{"compound": "AuCoO2", "space_group": "P63/mmc", "system": "Pb substituting for Co, 12.5% Pb", "method": "r²SCAN", "computed widest gap near the Fermi level [eV]": 0.644, "computed gap between filled and empty levels [eV]": 0.000}
{"compound": "AgCoF4", "space_group": "P2/m", "system": "point defect Rh_Co, 1 in 4", "method": "r²SCAN", "computed widest gap near the Fermi level [eV]": 0.659, "computed gap between filled and empty levels [eV]": 0.000}
{"compound": "lanthanum oxyorthosilicate (La2SiO5)", "space_group": "P2_1/c", "system": "vanadium incorporated on the Si sublattice, 1 in 4", "method": "r²SCAN", "remark": "doubtful", "computed widest gap near the Fermi level [eV]": 2.664, "lab value": "La2SiO5 (P21/c): optical gap = 4.94 eV (undoped, indirect Tauc plot, diffuse reflectance)"}
{"compound": "ordered GaTe0.375Se0.125S0.5", "space_group": "P1", "system": "point defect Se_Te^{0} (site 1 of 3), 32-atom cell", "method": "vdW-DF", "computed widest gap near the Fermi level [eV]": 1.054, "computed gap between filled and empty levels [eV]": 1.054}